First-principles data

According to r2SCAN molecular dynamics, the recoil ejection of O from the surface of clean monoclinic HfO₂(1̄11) surface (individual trajectory of oxygen recoiling perpendicularly outward from 0.46 Å below the slab's highest atom, initial kinetic energy 10.77 eV, 3 O–Hf bonds to the surface, 0 K, 1.31 nm² cell) has a force pulling the O atom back toward the surface at 4.81 fs of 4.14 eV/Å, a force pulling the O atom back toward the surface at 10.15 fs of 5.63 eV/Å, a force pulling the O atom back toward the surface at 15.52 fs of 5.12 eV/Å, a force pulling the O atom back toward the surface at 23.76 fs of 2.34 eV/Å, a force pulling the O atom back toward the surface at 33.86 fs of 1.22 eV/Å and a force pulling the O atom back toward the surface at 43.55 fs of 0.83 eV/Å.

At the r2SCAN molecular dynamics level, the recoil ejection of O from the surface of α-cristobalite SiO2(101) with 4.9 Si-H per nm² (individual trajectory of oxygen recoiling perpendicularly outward from 1.34 Å below the slab's highest atom, initial kinetic energy 12.53 eV, 2 O–Si bonds to the surface, 0 K, 1.63 nm² cell) shows a force pulling the O atom back toward the surface at 4.49 fs of 5.80 eV/Å, a force pulling the O atom back toward the surface at 9.61 fs of 7.23 eV/Å, a force pulling the O atom back toward the surface at 15 fs of 5.44 eV/Å, a force pulling the O atom back toward the surface at 23.51 fs of 2.13 eV/Å, a force pulling the O atom back toward the surface at 34.95 fs of 1.79 eV/Å and a force pulling the O atom back toward the surface at 51.24 fs of 0.78 eV/Å.